Simulation summary

TaB2 (10-11) contact on MgB4 (100) by r2SCAN+rVV10 with HSE06 band edges (remark: this method failed a lab check: a barrier's change between two metals on one substrate) => electron injection barrier 0.984 eV, hole injection barrier -0.310 eV
NaCl (100)/Ge (100) heterojunction, fit 3 by r2SCAN+rVV10 with HSE06 band edges => valence band lineup (NaCl measured from Ge) -4.01 eV, conduction band lineup (NaCl measured from Ge) 2.00 eV
Ti (0001) contact on ThO2 (111) by r2SCAN+rVV10 with HSE06 band edges (remark: this method failed a lab check: a barrier's change between two metals on one substrate) => electron injection barrier 1.47 eV, hole injection barrier 4.57 eV
P-6m2 WC(10-10) on Fm-3m AcH2(110) by r2SCAN+rVV10 => interface separation energy 2.17 J m⁻², smallest cross-interface atomic separation 2.53 Å, work function difference (WC minus AcH2) 3.69 eV
AlN (0001)A deposited on SiC (111)B [F-43m] by r2SCAN+rVV10 => interface separation energy 7.23 J m⁻², smallest cross-interface atomic separation 1.89 Å, interface dipole barrier -0.552 eV
KH (100) deposited on Pb2ZrTiO6 (110) [perovskite (100)] by r2SCAN+rVV10 => interface separation energy 1.68 J m⁻², smallest cross-interface atomic separation 1.96 Å, interface dipole barrier -1.34 eV
IrO2 (110) deposited on hexagonal La (0001) by r2SCAN+rVV10 => interface separation energy 5.38 J m⁻², smallest cross-interface atomic separation 2.29 Å, work function difference (IrO2 minus La) 2.78 eV
Ir(001) on La2SiO5(−101) (X1 oxyorthosilicate structure) by r2SCAN+rVV10 with HSE06 band edges => electron injection barrier 3.46 eV